r2SCAN meta-GGA run on monoclinic Zr2CoSe4 (space group C2/m) finished: resistivity times mean free path = 29.1 10⁻¹⁶ Ω m², resistivity times mean free path, along the best axis = 20.5 10⁻¹⁶ Ω m², resistivity times mean free path, along the worst axis = 104.1 10⁻¹⁶ Ω m², spin polarisation of the current, negative for the minority spin = 0.00 %
r2SCAN meta-GGA run on tetragonal CoKO2 (space group P4/nmm) finished: density = 3.81 g/cm³, energy above competing phases = 17 meV/atom, cohesive energy = 4.28 eV/atom; vs measured: density 3.65 g/cm³ (tetragonal, powder, directly measured, not X-ray density)
r2SCAN meta-GGA run on hexagonal In5Ba (space group P6/mmm) finished: formation energy = -0.35 eV/atom
r2SCAN meta-GGA run on Sn4SiS6 (space group Cc) finished: electronic permittivity by r2SCAN = 8.38
r2SCAN meta-GGA run on orthorhombic InNiMg4 (space group Immm) finished: resistivity at 300 K of a square wire 8 nm wide in r2SCAN, with any correction for spin-orbit coupling = 29.1 μΩ cm, Drude lifetime of the electrons at 300 K in r2SCAN, with any correction for spin-orbit coupling = 16.7 fs, phonon-limited resistivity at 77 K by Ziman's formula in r2SCAN, with any correction for spin-orbit coupling = 2.53 μΩ cm, plasma energy in r2SCAN, with any correction for spin-orbit coupling = 4.50 eV, rise of the phonon-limited resistivity with temperature at 300 K in r2SCAN, with any correction for spin-orbit coupling = 0.359 % per K, ratio of the highest to the lowest resistivity by direction in r2SCAN, with any correction for spin-orbit coupling = 1.56
r2SCAN meta-GGA run on tetragonal GaZn2PN4 (space group I-4) finished: shear modulus = 110 GPa, Young's modulus = 279 GPa
r2SCAN meta-GGA run on hexagonal Sc4BiTe3 (space group P6_3/mmc) finished: mean ε2 of the transitions between bands from 800 to 2500 nm = 16.4, mean absorption of a small sphere in water from 700 to 1350 nm = 11.2 μm² per μm³, mean absorption of a small sphere in water from 400 to 700 nm = 14.2 μm² per μm³
a fit to the RPA's screening (on r²SCAN's bands) run on tetragonal HgAg2GeSe4 (space group I-4) finished: inverse range of the screening = 1.17 Å⁻¹